DFT results

Formula; Symmetry; Functional; Colour CIELAB (L*); Colour CIELAB (a*); Colour CIELAB (b*); Colour CIELAB (C*)
tetragonal YHfCu; I4/mmm, No. 139; r2SCAN; 76; -3; 4; 5
BaNi3Sb2; C2/m; r2SCAN; 69; 3; 6; 6
orthorhombic La3Zn3Ga2; Cmcm, No. 63; r2SCAN; 81; -1; 0.00; 1
orthorhombic Zr4Rh3Au; Imm2, No. 44; r2SCAN; 78; 0.00; 5; 5